Calculations on orthorhombic ordered BaIn$_{0.5}$Ga$_{0.5}$ (Amm2) with r2SCAN yield a shortest Ga–Ga distance of 2.58 Å, a nearest-neighbour In–Ga distance of 2.72 Å, a nearest-neighbour Ba–Ga distance of 3.43 Å and a nearest-neighbour Ba–In distance of 3.60 Å.
With r2SCAN, we obtain for cubic Pd$_{6}$Ba$_{12}$Sb (Im$\bar{3}$) a shortest Pd–Pd distance of 2.75 Å, a nearest-neighbour Ba–Pd distance of 3.13 Å and a nearest-neighbour Ba–Sb distance of 4.07 Å.
With r2SCAN+rVV10, we obtain for Sn2InMnS5 (#4) a nearest-neighbour Mn–S distance of 2.32 Å, a nearest-neighbour Sn–S distance of 2.51 Å and a nearest-neighbour In–S distance of 2.56 Å.
With r2SCAN+rVV10, we obtain for cubic AgRb$_{2}$AsCl$_{6}$ (Fm$\bar{3}$m) a nearest-neighbour As–Cl distance of 2.49 Å, a nearest-neighbour Ag–Cl distance of 2.63 Å and a nearest-neighbour Rb–Cl distance of 3.62 Å.
Calculations on monoclinic C$_{6}$H$_{4}$Cl$_{2}$O$_{2}$S (P2$_{1}$/c) with r2SCAN+rVV10 yield a nearest-neighbour C–H distance of 1.09 Å, a nearest-neighbour C–O distance of 1.35 Å, a shortest C–C distance of 1.37 Å, a nearest-neighbour C–Cl distance of 1.70 Å and a nearest-neighbour C–S distance of 1.72 Å.
With r2SCAN, we obtain for monoclinic Zn$_{3}$Mo$_{4}$Sc$_{2}$C$_{3}$ (C2/c) a nearest-neighbour Mo–C distance of 2.06 Å, a nearest-neighbour Sc–C distance of 2.31 Å and a shortest Zn–Zn distance of 2.66 Å.
Calculations on tetragonal Zn$_{4}$PtNi$_{2}$ (I4/mmm) with r2SCAN yield a nearest-neighbour Ni–Zn distance of 2.52 Å and a nearest-neighbour Pt–Zn distance of 2.52 Å.
Calculations on andrémeyerite (Fe$_{2}$BaSi$_{2}$O$_{7}$) with r2SCAN+U yield a nearest-neighbour Si–O distance of 1.60 Å, a nearest-neighbour Fe–O distance of 1.98 Å and a nearest-neighbour Ba–O distance of 2.62 Å.
Calculations on Nb2PtSn (P4/mmm) with r2SCAN yield a shortest Nb–Nb distance of 2.82 Å and a nearest-neighbour Pt–Sn distance of 2.82 Å.
Calculations on Na2MnInS4 (P2/m) with r2SCAN yield a nearest-neighbour Mn–S distance of 2.45 Å, a nearest-neighbour In–S distance of 2.59 Å and a nearest-neighbour Na–S distance of 2.81 Å.
With r2SCAN, we obtain for tetragonal IrCoSrGe$_{2}$ (I$\bar{4}$m2) a nearest-neighbour Co–Ge distance of 2.41 Å, a nearest-neighbour Ir–Ge distance of 2.41 Å and a nearest-neighbour Sr–Ge distance of 3.26 Å.
With r2SCAN, we obtain for tetragonal CoW$_{2}$ (I4/mcm) a shortest Co–Co distance of 2.38 Å and a nearest-neighbour W–Co distance of 2.53 Å.